| Formula | Space group | Case | Theory | Remark | Result |
|---|---|---|---|---|---|
| cleavage of the Si–O bond by HCl in water for the Si(OSiH3)F2-OSiH3 cluster model of SiO2 | - | associative reaction path, 1 M etchant as a preformed complex, 3 added explicit waters | ωB97M-V/SMD//B3LYP-D4 | this method missed its lab check | electronic complexation energy (reactant complex minus separated reactants) -36.8 kJ/mol; electronic energy ΔE of the first TS (formation of the silicon-oxygen bond) with the isolated reactants as zero -5.3 kJ/mol; first-intermediate (adduct) electronic energy relative to the free reactants -16.5 kJ/mol; electronic energy of the second transition state relative to the separated reactants (Si-Cl forms and H transfer) 26.6 kJ/mol; electronic energy of the adduct intermediate IM2 with respect to the separated reactants 3.0 kJ/mol; relative electronic energy of TS3 (Si-O scission, separated reactants set to zero) 24.0 kJ/mol |
| otherwise hydrogen-terminated Si(001) 2x1 surface | - | reaction PH2* + H* → PH* + H2(g) (elimination from an adsorbed fragment; the group's H leaves with the other site's H, and its P atom bonds to that site) at neighbouring atoms of two dimers in one row (Ge-PH2 and Ge-H), 2.36 nm² supercell | rev-vdW-DF2//r²SCAN+rVV10 | not checked against measurements | reaction energy with products at infinite separation 1.16 eV; ΔE_r to the adsorbed product state, prior to desorption 1.10 eV; ΔE_des of the gaseous product 0.06 eV |
| tetragonal SrNi4Sn2 | No. 140 | r2SCAN lattice parameters and atomic positions | PBEsol + Boltzmann transport with a constant relaxation time | the same calculation in r2SCAN missed its lab check on Hall coefficients for a constant mean free path | ordinary Hall effect (OHE) coefficient in a weak a-axis magnetic field at 295 K (negative for electrons) -1.22 ×10⁻¹⁰ m³/C; low-field ordinary Hall coeff. (295 K, B ∥ c, n-type negative) -2.29 ×10⁻¹⁰ m³/C; directionally averaged low-field Hall coefficient R_0 at T = 295 K -1.58 ×10⁻¹⁰ m³/C |
| the reaction CHOH* → HCO* + H* on Si-terminated tetragonal MoSi2(112) | - | - | harmonic transition-state theory on rev-vdW-DF2 | this method missed its lab check on barriers; the surface itself rearranges | decadic logarithm of the forward rate coefficient in s⁻¹ at 200 °C 6.2; decadic logarithm of the forward rate coefficient in s⁻¹ at 300 °C 7.5; decadic logarithm of the forward rate coefficient in s⁻¹ at 400 °C 8.4 |